First-principles data

DFT (LDA) predicts that the ordered Zr<sub>0.25</sub>Ti<sub>0.75</sub>O<sub>2</sub> (010) surface (No. 65) (9.8 Å film) has a conduction band minimum below the vacuum level of 5.79 eV.

DFT (PBEsol) predicts that a (111) slab of SnF<sub>2</sub> (tin difluoride) (No. 225) (16.7 Å film) has a conduction band minimum below the vacuum level of 2.60 eV.

DFT (PBE) gives a two-dimensional structure of GeSb<sub>2</sub>Se<sub>2</sub>Te<sub>2</sub> (remark: doubtful) a conduction band minimum below the vacuum level of 5.16 eV.

DFT (PBE) predicts that the 3C-gallium monophosphide (110) surface (3.9 Å film) has a conduction band minimum below the vacuum level of 3.70 eV. As measured, it has an electron affinity of 3.45 eV (single crystal, (110) face, cleaved surface, approximate preliminary value, photoemission).

DFT (PBE) predicts that the (11-20) surface of GaAlNAs (P3m1) (5.3 Å film) has a conduction band minimum below the vacuum level of 4.37 eV.

DFT (r2SCAN) gives the ordered LiTa<sub>0.5</sub>Nb<sub>0.5</sub>O<sub>3</sub> (11-20) surface (No. 148) (5.2 Å film) a conduction band minimum below the vacuum level of 3.31 eV.

HSE06@PBE predicts that the (11-20) surface of Ag2BrI (R3m) (8.9 Å film) has a conduction band minimum below the vacuum level of 3.90 eV.

PBE+D3(BJ) gives a sheet of BiSbTe3 (R3m) (2 layers) (remark: doubtful) a conduction band minimum below the vacuum level of 4.32 eV.

DFT (LDA) gives the In<sub>3</sub>PAsSb (100) surface (No. 44) (4.3 Å film) a conduction band minimum below the vacuum level of 3.97 eV.

HSE06@PBE gives a two-dimensional structure of BiTeCl (bismuth tellurium chloride) (No. 186) (1 layer) (remark: doubtful) a conduction band minimum below the vacuum level of 4.78 eV.

revPBE predicts that the titanium(IV) oxide-II (010) surface (11.0 Å film) has a conduction band minimum below the vacuum level of 4.26 eV. Measurements on TiO2 (phase not stated) find an electron affinity of 4.2 eV (approximate, solar cell photoanode).

DFT (LDA) gives the rutile germanium(IV) oxide (100) surface (8.9 Å film) a conduction band minimum below the vacuum level of 6.46 eV.

DFT (PBEsol) predicts that the AlInScN<sub>3</sub> (11-20) surface (No. 156) (6.2 Å film) has a conduction band minimum below the vacuum level of 4.14 eV.

revPBE+D3(BJ) gives a sheet of InS a conduction band minimum below the vacuum level of 4.50 eV.

HSE06@PBE gives a (001) slab of low cristobalite (silicon(IV) oxide) (12.0 Å film) a conduction band minimum below the vacuum level of 3.53 eV. As measured, SiO2 (amorphous) has an electron affinity of 0.9 eV (298 K).

PBE+D3(BJ) gives a two-dimensional structure of alpha-mercury diiodide (No. 137) (5 layers) a conduction band minimum below the vacuum level of 4.78 eV.